Calculated properties

According to HSE06 ΔSCF on r2SCAN+rVV10 geometries, a Si atom (bonded to 4 H, and to O of the surface) of intact adsorbed SiH4 on bare m-HfO2(-111) surface (θ = 0.76 nm⁻²) (remark: its lab check passed, but had no case like this; at best metastable, as a reacted form is lower) has a binding energy E_b of the silicon 2p3/2 level with respect to the vacuum level of the surface without adsorbates (calibrated to one measured line) of 105.84 eV.
According to HSE06 ΔSCF on r2SCAN+rVV10 geometries, a surface Si atom (bonded to 3 Si, and to S of the adsorbate; 0.6 Å below the adsorbate-free surface's top heavy atom) beside adsorbed atomic S on Si(111) with a full monolayer of H, one bound to each top Si atom (θ = 0.87 nm⁻²) (remark: its lab check passed, but had no case like this; at best metastable, as a reacted form is lower; a bond of the surface opens) has a binding energy E_b of the silicon 2p3/2 level with respect to the vacuum level of the surface without adsorbates (calibrated to one measured line) of 104.53 eV and an E_B(Si 2p3/2) − E_B(substrate Si 2p3/2) of 0.47 eV.
At the r2SCAN ΔSCF on r2SCAN+rVV10 geometries level, a surface Si atom (bonded to 3 N, and to O of the adsorbate; 0.2 Å below the adsorbate-free surface's top heavy atom) beside intact adsorbed N2O on bare (0001) face of beta-Si3N4 (θ = 0.67 nm⁻²) (remark: its lab check passed, but had no case like this; the surface is metastable, as it has a lower form) shows a binding energy E_b of the silicon 2p3/2 level with respect to the vacuum level of the surface without adsorbates (calibrated to one measured line) of 108.20 eV, an E_B(Si 2p3/2) − E_B(substrate Si 2p3/2) of 1.39 eV, a Si 2p3/2 initial-state shift vs. the substrate line of 1.26 eV and a final-state contribution to the Si 2p3/2 core-level shift relative to the substrate peak of 0.13 eV.